First-principles data

1. Tl2GeSe3 [P-1], +0.75% biaxial strain in the (001) plane: DFT-HSE06 (remark: doubtful) electron effective mass 0.43 m_0
2. TlAt (thallium astatide) [Fm-3m]: DFT-HSE06 electron effective mass 0.26 m_0
3. Fe2As2TeSe [P-1]: r²SCAN+rVV10 (remark: doubtful) electron effective mass 1.19 m_0
4. Hf2Zr2S7Se [P3m1]: r²SCAN+D3(BJ) electron effective mass 0.69 m_0
5. AgSc4AlSe8 [P-42m], +2.4% uniaxial strain along [100]: DFT (LDA) (remark: doubtful) electron effective mass 1.70 m_0
6. GaAl5SbAs5 [Pmm2]: rMS-RPBEl electron effective mass 0.19 m_0
7. orthorhombic lead chloride, +1.5% shear strain between [010] and [100]: DFT-r2SCAN electron effective mass 0.85 m_0
8. PbCdS2 [I-42d], on the lattice of PbZnS2: DFT-HSE06 electron effective mass 0.47 m_0
9. C4H10N4Se2 [P21/c]: OFR2 electron effective mass 1.04 m_0
10. Cs6OSe2 [P-3m1], at 1 GPa: DFT (LDA) electron effective mass 0.30 m_0
11. SnSc2Se2Te2 [Imm2]: GAM electron effective mass 0.56 m_0
12. Cd2GeO4 (cadmium orthogermanate) [Pbam]: DFT (LDA) electron effective mass 0.14 m_0; vs measured: Cd2GeO4 (amorphous): electron mass = 0.33 m_e
13. CH3N3O2Se [P-1], +0.8% biaxial strain in the (010) plane: rVV10 electron effective mass 2.62 m_0
14. Na6AsPS8 [Pm], +2% uniaxial strain along [001]: vdW-DF-cx (remark: doubtful) electron effective mass 1.87 m_0
15. TiSiC2 [P63mc], -0.75% uniaxial strain along [11-20]: DFT-PBEsol (remark: doubtful) electron effective mass 0.65 m_0
16. Ca2NbN3 [C2/c], on the lattice of Sr2NbN3: DFT-r2SCAN electron effective mass 1.12 m_0